S29Ta14 (0 0 1) in P1 by r2SCAN+rVV10 → surface energy σ 0.13 J/m²
YZr2VO8 in I-42m, (100) surface by DFT-r2SCAN → surface energy σ 1.39 J/m²
MoN (molybdenum mononitride) in P6_3/mmc, (20-21) face by DFT-r2SCAN → surface energy σ 2.20 J/m²
FeAsO4 (ferric arsenate) in Cmcm, (1 1 2) face by r2SCAN+U → surface energy σ 0.53 J/m²
Nb3IrAl2 in P6/mmm, (30-31) surface by DFT-r2SCAN → surface energy σ 2.36 J/m²
NPtTi3 (1 1 0) in Pm-3m by DFT-r2SCAN → surface energy σ 2.36 J/m²
Br12FeZr6 (0001) in R-3 by r2SCAN+rVV10 → surface energy σ 0.24 J/m²
TlSe-type indium monotelluride (3 2 1) by DFT-r2SCAN → surface energy σ 0.21 J/m²
AgRa6S5 (1 3 1) in Cmcm by r2SCAN+rVV10 → surface energy σ 0.48 J/m²
CdMg2S3 (1 0 0) in Cmc2_1 by DFT-r2SCAN → surface energy σ 0.55 J/m²
BPt3 (10-10) in P6_322 by DFT-r2SCAN → surface energy σ 1.56 J/m²
AgBa2CsF2Hg2Se2Te2 (0 6 1) in Cm by DFT-r2SCAN (remark: perhaps lowered by a distortion) → surface energy σ 0.34 J/m²
Ti3BO in Cmcm, (023) surface by DFT-r2SCAN → surface energy σ 2.22 J/m²
Ir2La2O (3 3 1) in Fd-3m by DFT-r2SCAN → surface energy σ 1.18 J/m²
N5Ti4 (1 3 0) in I4/m by DFT-PBEsol → surface energy σ 1.32 J/m²
BiNiSr2 (0 1 1) in Pnma by DFT-PBEsol → surface energy σ 0.62 J/m²